Relaxed structures from a DFT study of N on Ge's site at the 30° Shockley partial in Ge (Fd-3m)

They can include metastable forms and reference structures, such as a clean host or a free molecule. Learned potentials proposed many of the starting structures, and made any amorphous part.

The defect in the dipole's cell (Ge575N, charge -1), relaxed in r2SCAN:
576
Lattice="21.4749 -19.7064 0.976 20.3655 19.7064 -0.8394 0 0 16.0607" pbc="T T T"
Ge 12.512 9.431 -0.34
Ge 28.786 10.221 -0.267
Ge 17.223 6.151 -0.163
Ge 26.504 6.953 -0.183
Ge 19.524 9.421 -0.151
Ge 26.477 9.403 -0.194
Ge 14.848 10.253 -0.22
Ge 14.867 12.728 -0.198
Ge 17.28 3.691 -0.093
Ge 24.258 3.681 -0.073
Ge 24.196 6.135 -0.132
Ge 19.546 6.962 -0.134
Ge 21.845 10.236 -0.145
Ge 21.85 12.694 -0.117
Ge 17.21 13.531 -0.127
Ge 24.167 13.511 -0.143
Ge 24.202 15.969 -0.077
Ge 21.953 2.86 -0.048
Ge 17.258 15.995 -0.046
Ge 19.603 16.811 -0.023
Ge 19.765 -0.415 0.092
Ge 15.2 0.404 0.076
Ge 22.071 0.405 0.075
Ge 12.937 -0.433 0.156
Ge 12.972 -2.906 0.287
Ge 26.922 -2.843 0.272
Ge 29.329 -6.942 0.419
Ge 31.651 -3.613 0.438
Ge 10.751 -6.312 0.461
Ge 31.66 -6.1 0.517
Ge 10.743 -3.904 0.46
Ge 8.418 -7.047 0.591
Ge 6.14 -2.898 0.702
Ge 33.951 -2.729 0.863
Ge 6.203 -0.412 0.873
Ge 3.947 0.427 0.971
Ge 41.243 -0.421 1.121
Ge 38.941 0.422 1.193
Ge 4.231 2.886 1.201
Ge 33.96 -0.2 1.322
Ge 6.601 3.687 1.279
Ge 6.648 6.156 1.366
Ge 34.539 3.652 1.472
Ge 34.541 6.121 1.527
N 32.275 0.681 1.628
Ge 32.284 2.612 1.647
Ge 8.997 6.945 1.578
Ge 11.345 10.281 1.638
Ge 13.711 6.141 1.745
Ge 29.991 6.94 1.699
Ge 29.961 9.396 1.71
Ge 9.6 -0.657 1.794
Ge 11.436 2.81 1.753
Ge 13.755 3.673 1.832
Ge 27.68 6.136 1.81
Ge 16.038 6.968 1.826
Ge 16.024 9.435 1.802
Ge 25.317 10.222 1.82
Ge 25.314 12.673 1.844
Ge 30.577 -0.183 1.944
Ge 18.463 2.864 1.938
Ge 25.442 2.861 1.931
Ge 20.776 3.681 1.944
Ge 27.74 3.684 1.865
Ge 20.715 6.138 1.883
Ge 23.03 6.954 1.873
Ge 23.003 9.408 1.857
Ge 18.356 10.243 1.851
Ge 18.369 12.705 1.88
Ge 20.697 13.52 1.899
Ge 25.61 0.408 2.042
Ge 20.744 15.979 1.972
Ge 23.07 16.805 1.954
Ge 16.294 -0.422 2.134
Ge 23.294 -0.415 2.072
Ge 11.749 0.382 2.135
Ge 18.595 0.408 2.092
Ge 18.746 -16.812 2.195
Ge 21.076 -15.984 2.173
Ge 21.136 -13.522 2.247
Ge 21.077 -3.692 2.209
Ge 16.425 -2.879 2.225
Ge 23.393 -2.87 2.214
Ge 16.492 -12.74 2.3
Ge 23.467 -12.697 2.262
Ge 16.508 -10.277 2.328
Ge 23.495 -10.229 2.294
Ge 18.823 -9.44 2.29
Ge 25.829 -9.402 2.342
Ge 18.81 -6.979 2.278
Ge 25.839 -6.923 2.322
Ge 14.175 -6.175 2.346
Ge 21.126 -6.151 2.267
Ge 14.132 -3.718 2.292
Ge 28.177 -3.574 2.319
Ge 28.18 -6.074 2.4
Ge 9.583 -3.015 2.432
Ge 30.55 -2.694 2.394
Ge 30.493 -10.273 2.508
Ge 11.899 -9.477 2.456
Ge 11.884 -7.036 2.48
Ge 32.834 -6.936 2.57
Ge 7.258 -6.226 2.61
Ge 7.278 -3.786 2.653
Ge 35.17 -6.114 2.758
Ge 35.19 -3.63 2.845
Ge 7.576 0.373 2.8
Ge 37.565 -2.872 2.937
Ge 2.829 -0.428 2.967
Ge 0.546 0.418 3.022
Ge 37.702 -0.401 3.154
Ge 35.396 0.472 3.277
Ge 7.801 2.822 3.269
Ge 35.664 2.919 3.484
Ge 10.176 6.084 3.622
Ge 33.432 6.965 3.561
Ge 10.172 3.585 3.685
Ge 31.191 3.609 3.686
Ge 31.155 6.085 3.668
Ge 12.511 6.945 3.724
Ge 12.513 9.432 3.675
Ge 28.795 10.221 3.727
Ge 26.513 6.956 3.823
Ge 26.482 9.408 3.814
Ge 14.844 10.267 3.791
Ge 14.856 12.747 3.81
Ge 14.952 2.855 3.884
Ge 28.884 2.878 3.886
Ge 17.274 3.683 3.923
Ge 24.266 3.68 3.931
Ge 17.218 6.145 3.851
Ge 24.204 6.136 3.876
Ge 19.542 6.959 3.88
Ge 19.523 9.419 3.861
Ge 21.845 10.235 3.867
Ge 21.856 12.695 3.894
Ge 17.204 13.532 3.885
Ge 24.177 13.512 3.867
Ge 24.222 15.972 3.931
Ge 26.832 -0.396 4.046
Ge 29.167 0.443 3.963
Ge 21.961 2.861 3.959
Ge 17.248 15.994 3.964
Ge 19.59 16.813 3.989
Ge 19.805 -0.414 4.087
Ge 15.079 0.401 4.121
Ge 22.107 0.406 4.062
Ge 22.216 -16.816 4.167
Ge 17.617 -15.981 4.232
Ge 24.556 -15.986 4.191
Ge 17.599 -3.702 4.231
Ge 24.589 -3.679 4.239
Ge 19.902 -2.872 4.204
Ge 12.77 -0.458 4.232
Ge 17.658 -13.528 4.295
Ge 24.619 -13.523 4.272
Ge 19.976 -12.703 4.263
Ge 26.959 -12.71 4.338
Ge 19.994 -10.244 4.294
Ge 15.362 -9.446 4.347
Ge 22.316 -9.421 4.297
Ge 15.345 -6.991 4.339
Ge 22.306 -6.961 4.281
Ge 17.65 -6.159 4.286
Ge 24.631 -6.14 4.31
Ge 12.973 -2.907 4.308
Ge 26.914 -2.846 4.283
Ge 13.064 -10.301 4.426
Ge 26.99 -10.237 4.364
Ge 29.341 -6.93 4.439
Ge 29.327 -9.418 4.484
Ge 10.703 -6.182 4.482
Ge 31.672 -6.069 4.54
Ge 10.685 -3.717 4.49
Ge 31.711 -3.571 4.494
Ge 8.411 -7.035 4.597
Ge 6.184 -2.931 4.706
Ge 6.395 -0.462 4.821
Ge 34.073 -2.801 4.883
Ge 4.093 0.406 4.935
Ge 41.195 -0.419 5.128
Ge 38.899 0.417 5.192
Ge 4.253 2.877 5.202
Ge 34.223 -0.35 5.263
Ge 6.615 3.68 5.274
Ge 6.657 6.152 5.37
Ge 34.535 3.765 5.521
Ge 34.577 6.197 5.563
Ge 9.002 6.946 5.587
Ge 32.281 2.856 5.734
Ge 29.983 6.945 5.691
Ge 29.958 9.397 5.705
Ge 11.347 10.285 5.653
Ge 11.405 2.792 5.782
Ge 13.701 6.128 5.764
Ge 27.672 6.144 5.825
Ge 16.032 6.962 5.839
Ge 16.021 9.432 5.81
Ge 25.316 10.219 5.832
Ge 18.468 2.866 5.949
Ge 25.425 2.863 5.949
Ge 13.739 3.655 5.851
Ge 27.714 3.695 5.888
Ge 20.718 6.139 5.893
Ge 23.032 6.953 5.882
Ge 23.003 9.407 5.87
Ge 18.355 10.24 5.864
Ge 18.371 12.703 5.889
Ge 25.308 12.669 5.863
Ge 20.701 13.52 5.908
Ge 25.589 0.409 6.039
Ge 20.78 3.682 5.953
Ge 20.751 15.981 5.976
Ge 23.079 16.809 5.957
Ge 16.331 -0.423 6.098
Ge 23.279 -0.414 6.081
Ge 30.236 -0.339 6.061
Ge 18.622 0.41 6.072
Ge 18.744 -16.821 6.215
Ge 21.07 -15.989 6.19
Ge 21.079 -3.688 6.223
Ge 16.43 -2.881 6.23
Ge 23.394 -2.869 6.225
Ge 21.127 -13.529 6.261
Ge 16.52 -12.695 6.322
Ge 23.454 -12.705 6.278
Ge 16.525 -10.245 6.347
Ge 23.48 -10.243 6.309
Ge 18.836 -9.422 6.307
Ge 18.816 -6.967 6.296
Ge 25.806 -6.962 6.336
Ge 21.131 -6.146 6.282
Ge 14.138 -3.722 6.31
Ge 28.108 -3.666 6.33
Ge 11.577 0.355 6.257
Ge 11.9 -9.484 6.436
Ge 25.81 -9.427 6.358
Ge 11.889 -7.044 6.438
Ge 14.18 -6.178 6.351
Ge 28.133 -6.133 6.417
Ge 30.42 -2.785 6.409
Ge 30.495 -10.271 6.521
Ge 32.84 -6.933 6.588
Ge 7.25 -6.233 6.629
Ge 9.55 -3.004 6.581
Ge 32.413 0.579 6.623
Ge 7.255 -3.794 6.701
Ge 35.182 -6.131 6.8
Ge 35.224 -3.659 6.893
Ge 2.876 -0.421 6.92
Ge 7.39 0.41 6.923
Ge 37.595 -2.878 6.97
Ge 0.582 0.416 6.987
Ge 37.81 -0.418 7.226
Ge 9.528 -0.651 7.255
Ge 35.521 0.41 7.279
Ge 7.763 2.845 7.302
Ge 35.667 2.884 7.47
Ge 10.167 6.088 7.641
Ge 33.419 7.016 7.587
Ge 10.154 3.592 7.705
Ge 31.129 3.782 7.701
Ge 31.109 6.213 7.725
Ge 12.505 6.944 7.74
Ge 12.513 9.43 7.689
Ge 28.786 10.22 7.728
Ge 26.503 6.958 7.837
Ge 26.476 9.406 7.828
Ge 14.852 10.247 7.81
Ge 14.876 12.718 7.83
Ge 14.968 2.854 7.895
Ge 28.869 2.886 7.898
Ge 17.282 3.692 7.935
Ge 24.252 3.68 7.949
Ge 24.196 6.135 7.89
Ge 17.224 6.154 7.865
Ge 19.548 6.962 7.894
Ge 19.524 9.422 7.877
Ge 21.846 10.236 7.882
Ge 21.849 12.695 7.911
Ge 17.219 13.521 7.903
Ge 24.167 13.512 7.884
Ge 28.956 0.423 7.994
Ge 21.949 2.86 7.976
Ge 17.279 15.98 7.98
Ge 24.199 15.97 7.95
Ge 19.62 16.809 8.007
Ge 19.772 -0.414 8.107
Ge 26.687 -0.411 8.1
Ge 15.205 0.404 8.103
Ge 22.078 0.404 8.077
Ge 22.228 -16.819 8.174
Ge 17.611 -15.987 8.246
Ge 24.568 -15.993 8.195
Ge 17.595 -3.692 8.247
Ge 19.899 -2.869 8.218
Ge 12.938 -0.433 8.184
Ge 17.663 -13.53 8.311
Ge 24.623 -13.53 8.279
Ge 19.979 -12.706 8.28
Ge 26.964 -12.723 8.348
Ge 19.994 -10.248 8.31
Ge 22.313 -9.427 8.314
Ge 22.298 -6.968 8.299
Ge 24.619 -6.152 8.326
Ge 17.645 -6.148 8.302
Ge 24.569 -3.693 8.258
Ge 12.973 -2.906 8.315
Ge 26.884 -2.863 8.296
Ge 26.987 -10.251 8.376
Ge 15.362 -9.428 8.365
Ge 15.339 -6.978 8.358
Ge 13.052 -10.247 8.451
Ge 29.323 -9.43 8.5
Ge 29.329 -6.946 8.453
Ge 10.751 -6.312 8.485
Ge 10.743 -3.903 8.486
Ge 31.66 -3.586 8.487
Ge 8.417 -7.049 8.601
Ge 31.661 -6.081 8.554
Ge 6.139 -2.902 8.73
Ge 34.024 -2.802 8.884
Ge 6.193 -0.414 8.902
Ge 3.932 0.425 8.999
Ge 41.308 -0.427 9.146
Ge 39.035 0.416 9.204
Ge 4.23 2.883 9.23
Ge 34.247 -0.341 9.28
Ge 6.6 3.685 9.31
Ge 6.646 6.154 9.396
Ge 34.562 3.751 9.511
Ge 34.582 6.192 9.561
Ge 8.996 6.942 9.608
Ge 32.244 3.011 9.72
Ge 29.941 7.04 9.725
Ge 29.937 9.466 9.738
Ge 11.346 10.277 9.667
Ge 9.596 -0.658 9.823
Ge 11.435 2.809 9.782
Ge 13.713 6.139 9.775
Ge 27.66 6.158 9.844
Ge 16.025 9.436 9.837
Ge 25.318 10.225 9.847
Ge 13.757 3.671 9.861
Ge 27.704 3.703 9.898
Ge 20.717 6.139 9.912
Ge 16.04 6.968 9.859
Ge 23.032 6.953 9.9
Ge 23.005 9.409 9.886
Ge 18.359 10.241 9.885
Ge 18.372 12.702 9.915
Ge 25.313 12.675 9.872
Ge 20.7 13.519 9.933
Ge 30.076 -0.386 10.04
Ge 18.463 2.865 9.968
Ge 25.412 2.87 9.967
Ge 20.776 3.681 9.973
Ge 20.749 15.978 10.008
Ge 23.074 16.804 9.988
Ge 23.229 -0.417 10.109
Ge 18.608 0.41 10.119
Ge 25.511 0.414 10.082
Ge 18.769 -16.818 10.219
Ge 21.088 -15.986 10.201
Ge 21.071 -3.691 10.24
Ge 23.381 -2.872 10.244
Ge 16.304 -0.418 10.162
Ge 11.747 0.38 10.163
Ge 21.139 -13.528 10.275
Ge 16.521 -12.692 10.331
Ge 23.464 -12.709 10.292
Ge 23.481 -10.247 10.324
Ge 18.836 -9.422 10.32
Ge 18.814 -6.967 10.308
Ge 21.126 -6.148 10.297
Ge 14.135 -3.711 10.321
Ge 28.083 -3.676 10.346
Ge 16.43 -2.875 10.255
Ge 32.234 0.65 10.335
Ge 16.525 -10.242 10.36
Ge 25.81 -9.432 10.372
Ge 25.8 -6.968 10.351
Ge 14.177 -6.166 10.376
Ge 28.127 -6.142 10.43
Ge 30.4 -2.81 10.421
Ge 30.493 -10.277 10.538
Ge 11.896 -9.459 10.488
Ge 11.885 -7.022 10.51
Ge 9.583 -3.017 10.461
Ge 32.841 -6.942 10.595
Ge 7.262 -6.236 10.635
Ge 7.279 -3.793 10.681
Ge 35.187 -6.143 10.799
Ge 7.568 0.37 10.83
Ge 35.226 -3.674 10.872
Ge 37.601 -2.886 10.966
Ge 2.831 -0.429 11.013
Ge 0.55 0.415 11.075
Ge 37.885 -0.429 11.189
Ge 35.622 0.395 11.243
Ge 7.798 2.82 11.3
Ge 35.695 2.875 11.468
Ge 33.431 7.004 11.589
Ge 10.171 3.583 11.715
Ge 31.106 3.88 11.711
Ge 10.175 6.082 11.653
Ge 31.093 6.284 11.722
Ge 12.515 9.428 11.705
Ge 12.511 6.942 11.754
Ge 26.476 9.42 11.849
Ge 28.788 10.237 11.779
Ge 14.846 10.263 11.832
Ge 14.954 2.855 11.915
Ge 28.873 2.893 11.895
Ge 17.22 6.144 11.883
Ge 24.198 6.141 11.913
Ge 19.545 6.958 11.912
Ge 26.502 6.971 11.858
Ge 19.525 9.418 11.895
Ge 21.848 10.234 11.899
Ge 14.86 12.743 11.858
Ge 21.859 12.694 11.928
Ge 17.207 13.529 11.925
Ge 24.18 13.511 11.901
Ge 28.918 0.421 12.034
Ge 21.951 2.864 11.996
Ge 17.276 3.682 11.955
Ge 24.252 3.686 11.971
Ge 17.253 15.99 12.005
Ge 24.224 15.97 11.966
Ge 19.595 16.812 12.029
Ge 19.799 -0.412 12.133
Ge 26.652 -0.409 12.116
Ge 22.095 0.409 12.119
Ge 22.222 -16.818 12.199
Ge 17.629 -15.983 12.248
Ge 24.561 -15.989 12.224
Ge 19.904 -2.868 12.238
Ge 15.084 0.401 12.151
Ge 17.669 -13.527 12.317
Ge 24.619 -13.527 12.304
Ge 19.984 -12.704 12.292
Ge 19.994 -10.245 12.324
Ge 22.314 -9.426 12.328
Ge 22.295 -6.967 12.314
Ge 17.655 -6.151 12.318
Ge 24.616 -6.152 12.342
Ge 17.601 -3.696 12.264
Ge 24.563 -3.693 12.275
Ge 12.975 -2.905 12.339
Ge 26.875 -2.859 12.313
Ge 12.774 -0.457 12.261
Ge 26.959 -12.714 12.37
Ge 26.986 -10.243 12.394
Ge 15.369 -9.425 12.378
Ge 15.349 -6.975 12.372
Ge 13.07 -10.271 12.459
Ge 29.325 -9.428 12.515
Ge 29.335 -6.944 12.464
Ge 10.702 -6.177 12.516
Ge 10.686 -3.714 12.521
Ge 31.682 -3.59 12.492
Ge 8.408 -7.024 12.639
Ge 31.671 -6.084 12.561
Ge 6.187 -2.938 12.738
Ge 34.068 -2.834 12.879
Ge 6.396 -0.467 12.857
Ge 32.305 0.639 12.899
Ge 4.093 0.403 12.978
Ge 34.447 -0.403 13.236
Ge 41.206 -0.422 13.203
Ge 4.253 2.875 13.237
Ge 38.912 0.413 13.275
Ge 6.615 3.679 13.307
Ge 6.657 6.151 13.402
Ge 34.582 3.77 13.495
Ge 32.289 2.976 13.614
Ge 34.591 6.204 13.57
Ge 9.002 6.943 13.619
Ge 11.347 10.278 13.681
Ge 11.405 2.791 13.813
Ge 13.701 6.128 13.795
Ge 29.966 6.985 13.782
Ge 16.023 9.428 13.847
Ge 29.951 9.427 13.776
Ge 13.739 3.654 13.882
Ge 27.708 3.709 13.896
Ge 20.717 6.139 13.929
Ge 27.663 6.157 13.859
Ge 16.033 6.959 13.872
Ge 23.03 6.954 13.92
Ge 23.002 9.408 13.905
Ge 18.356 10.239 13.898
Ge 25.315 10.221 13.87
Ge 18.372 12.703 13.927
Ge 25.309 12.67 13.899
Ge 20.702 13.519 13.943
Ge 30.287 -0.346 13.956
Ge 18.466 2.865 13.985
Ge 25.422 2.869 13.984
Ge 20.778 3.682 13.992
Ge 20.751 15.98 14.014
Ge 23.079 16.807 13.993
Ge 16.328 -0.422 14.135
Ge 18.618 0.41 14.114
Ge 25.565 0.416 14.139
Ge 18.753 -16.821 14.236
Ge 21.077 -15.988 14.22
Ge 23.263 -0.412 14.156
Ge 21.13 -13.528 14.294
Ge 16.53 -12.688 14.34
Ge 23.457 -12.703 14.311
Ge 23.482 -10.24 14.341
Ge 18.84 -9.419 14.338
Ge 18.817 -6.964 14.329
Ge 21.131 -6.144 14.317
Ge 14.138 -3.719 14.344
Ge 21.078 -3.687 14.261
Ge 16.43 -2.879 14.263
Ge 23.392 -2.867 14.268
Ge 11.579 0.354 14.287
Ge 16.529 -10.239 14.374
Ge 25.813 -9.423 14.389
Ge 25.809 -6.956 14.365
Ge 14.18 -6.175 14.385
Ge 28.14 -6.127 14.44
Ge 28.107 -3.654 14.353
Ge 30.433 -2.788 14.414
Ge 11.899 -9.477 14.474
Ge 11.889 -7.038 14.473
Ge 30.494 -10.274 14.553
Ge 32.838 -6.941 14.611
Ge 9.551 -3.004 14.614
Ge 7.251 -6.233 14.673
Ge 7.257 -3.795 14.739
Ge 35.168 -6.114 14.841
Ge 35.191 -3.627 14.935
Ge 37.568 -2.873 14.999
Ge 2.877 -0.423 14.97
Ge 0.582 0.416 15.047
Ge 7.396 0.409 14.954
Ge 9.533 -0.651 15.288
Ge 37.694 -0.407 15.278
Ge 7.765 2.844 15.334
Ge 35.369 0.437 15.374
Ge 35.67 2.891 15.471
Ge 33.433 6.994 15.605
Ge 10.155 3.592 15.737
Ge 31.195 3.634 15.733
Ge 10.167 6.088 15.672
Ge 31.158 6.11 15.743
Ge 12.505 6.945 15.771
Ge 14.966 2.854 15.927
Ge 28.886 2.899 15.888
Ge 29.178 0.468 16.016
Ge 26.846 -0.393 16.126
Ge 22.225 -16.818 16.21
Ge 24.566 -15.991 16.229
Ge 17.619 -15.988 16.263
Ge 17.658 -13.532 16.335
Ge 24.623 -13.528 16.312
Ge 19.977 -12.705 16.311
Ge 19.996 -10.245 16.341
Ge 22.318 -9.42 16.346
Ge 22.31 -6.959 16.331
Ge 17.642 -6.153 16.335
Ge 17.592 -3.696 16.281
Ge 24.594 -3.675 16.294
Ge 19.896 -2.871 16.254
Ge 26.964 -12.721 16.38
Ge 26.988 -10.247 16.408
Ge 15.361 -9.439 16.395
Ge 15.337 -6.987 16.39
Ge 24.636 -6.136 16.359
Ge 13.053 -10.263 16.478
Ge 29.323 -9.428 16.531
